Calculated properties

r2SCAN+rVV10 shifted to the HSE06 gap run on K3TaPo2Se2 in Fmm2 finished: na(589 nm) = 2.54, refractive index nb at 589 nm = 3.02, refractive index along the c axis at 589 nm = 2.65
r2SCAN+U run on β-Cu5O2(SeO3)2Cl2 finished: electric field gradient Vzz at Se = -37.4 ×10²¹ V/m², selenium electric field gradient (EFG) asymmetry parameter = 0.06, electric field gradient Vzz at Cl = 8.64 ×10²¹ V/m², chlorine electric field gradient (EFG) asymmetry parameter = 0.85, magnitude of the Cl quadrupole coupling constant = 17.1 MHz, highest-frequency Cl NQR line = 9.51 MHz